ScB4 (P4/mbm) | r2SCAN | E_f: -0.53 eV per atom
OsSi2P4 (P1, No. 1) | r2SCAN | E_f: -0.31 eV per atom
CsDyO2 (P63/mmc) | HSE06 | E_f: -2.69 eV per atom
Ti4GaC3Bi (R3m) | r2SCAN | E_f: -0.72 eV per atom
K3LaAs2 (Ibam) | r2SCAN | E_f: -0.85 eV per atom
Cm2MoO6 (P212121, No. 19) | r2SCAN+U | E_f: -2.95 eV per atom
Li3GeTeSe2 (P21/c, No. 14) | r2SCAN+rVV10 | E_f: -0.92 eV per atom
ordered CaHf0.5Ti0.5O3 (P21/c, No. 14) | r2SCAN | E_f: -3.54 eV per atom